First-principles data

monoclinic hafnium oxide [No. 14], Fe replacing Hf (FeHf), in its lowest form at each charge; HSE06 hybrid DFT (remark: the supercell may bias an open shell's anisotropy; not checked against measurements); slope of the formation energy with tensile biaxial strain in the (001) plane (charge -1, Fermi level at the valence band top) 36 meV/%; slope of the formation energy with tensile strain under uniaxial stress along [100] (charge -1, Fermi level at the valence band top) -23 meV/%
rock-salt magnesium oxide, Ti replacing Mg (TiMg), in its lowest form at each charge; DD-r2SCAN (remark: the supercell may bias an open shell's anisotropy; not checked against measurements); slope of the formation energy with tensile biaxial strain in the (001) plane (charge 0) -66 meV/%; slope of the formation energy with tensile strain under uniaxial stress along [110] (charge 0) -31 meV/%
alpha-quartz silica [No. 154], Pt replacing Si (PtSi), in its lowest form at each charge; HSE06 hybrid DFT (remark: the spin is unsure; the supercell may bias an open shell's anisotropy; not checked against measurements); slope of the formation energy with tensile biaxial strain in the (001) plane (charge +1, Fermi level at the valence band top) 74 meV/%; slope of the formation energy with tensile strain under uniaxial stress along [100] (charge +1, Fermi level at the valence band top, minimum over orientations) -8 meV/%; slope of the formation energy with tensile strain under uniaxial stress along [100] (charge +1, Fermi level at the valence band top, maximum over orientations) 59 meV/%
α-alumina [No. 167], Ni interstitial defect (Ni_i), in its lowest form at each charge; HSE06 hybrid DFT (remark: the supercell may bias an open shell's anisotropy; not checked against measurements); slope of the formation energy with tensile biaxial strain in the (001) plane (charge +2, Fermi level at the valence band top) 29 meV/%; slope of the formation energy with tensile strain under uniaxial stress along [100] (charge +2, Fermi level at the valence band top) 10 meV/%
IGZO [No. 10], Hf-Li pair (HfIn–LiZn), with its cations ordered, in its lowest form at each charge; DD-r2SCAN (remark: the supercell may bias an open shell's anisotropy; not checked against measurements); slope of the formation energy with tensile biaxial strain in the (001) plane (charge +1, Fermi level at the valence band top) 29 meV/%; slope of the formation energy with tensile strain under uniaxial stress along [100] (charge +1, Fermi level at the valence band top) -6 meV/%
β-gallium oxide, Mo replacing Ga (MoGa), in its lowest form at each charge; DD-r2SCAN (remark: the supercell may bias an open shell's anisotropy; not checked against measurements); slope of the formation energy with tensile biaxial strain in the (001) plane (charge +2, Fermi level at the valence band top) -50 meV/%; slope of the formation energy with tensile strain under uniaxial stress along [100] (charge +2, Fermi level at the valence band top) 21 meV/%
β-silicon nitride, C-P pair (CSi–PSi), in its lowest form at each charge; DD-r2SCAN (remark: the supercell may bias an open shell's anisotropy; not checked against measurements); slope of the formation energy with tensile biaxial strain in the (001) plane (charge 0) 339 meV/%; slope of the formation energy with tensile strain under uniaxial stress along [100] (charge 0, minimum over orientations) 75 meV/%; slope of the formation energy with tensile strain under uniaxial stress along [100] (charge 0, maximum over orientations) 135 meV/%
monoclinic zirconia [No. 14], Cl-O pair (Cl_O–O_i), in its lowest form at each charge; HSE06 hybrid DFT (remark: the supercell may bias an open shell's anisotropy; not checked against measurements); slope of the formation energy with tensile biaxial strain in the (001) plane (charge -2, Fermi level at the valence band top) -197 meV/%; slope of the formation energy with tensile strain under uniaxial stress along [100] (charge -2, Fermi level at the valence band top) -57 meV/%
bixbyite In2O3 [Ia-3], vanadium (V, which isn't a vacancy) on In's site, in its lowest form at each charge; r2SCAN meta-GGA (remark: the supercell may bias an open shell's anisotropy; not checked against measurements); slope of the formation energy with tensile biaxial strain in the (001) plane (charge 0, minimum over orientations) 72 meV/%; slope of the formation energy with tensile biaxial strain in the (001) plane (charge 0, maximum over orientations) 76 meV/%; slope of the formation energy with tensile strain under uniaxial stress along [110] (charge 0, minimum over orientations) 23 meV/%; slope of the formation energy with tensile strain under uniaxial stress along [110] (charge 0, maximum over orientations) 26 meV/%
rutile germanium dioxide [No. 136], Si-vacancy pair (SiGe–VGe), in its lowest form at each charge; DD-r2SCAN (remark: the supercell may bias an open shell's anisotropy; not checked against measurements); slope of the formation energy with tensile biaxial strain in the (001) plane (charge -2, Fermi level at the valence band top) -167 meV/%; slope of the formation energy with tensile strain under uniaxial stress along [100] (charge -2, Fermi level at the valence band top, minimum over orientations) -66 meV/%; slope of the formation energy with tensile strain under uniaxial stress along [100] (charge -2, Fermi level at the valence band top, maximum over orientations) -22 meV/%
ordered Hf0.5Zr0.5O2 [No. 7], F-W pair (FO–WHf), an ordered alloy, in its lowest form at each charge; DD-r2SCAN (remark: the supercell may bias an open shell's anisotropy; not checked against measurements); slope of the formation energy with tensile biaxial strain in the (001) plane (charge +1, Fermi level at the valence band top) 36 meV/%; slope of the formation energy with tensile strain under uniaxial stress along [100] (charge +1, Fermi level at the valence band top) -1 meV/%
hexagonal lanthanum oxide [No. 164], F replacing O (FO), in its lowest form at each charge; DD-r2SCAN (remark: unreliable, as a carrier is only weakly bound; not checked against measurements); slope of the formation energy with tensile biaxial strain in the (001) plane (charge -1, Fermi level at the valence band top) -133 meV/%; slope of the formation energy with tensile strain under uniaxial stress along [100] (charge -1, Fermi level at the valence band top, minimum over orientations) -26 meV/%; slope of the formation energy with tensile strain under uniaxial stress along [100] (charge -1, Fermi level at the valence band top, maximum over orientations) -25 meV/%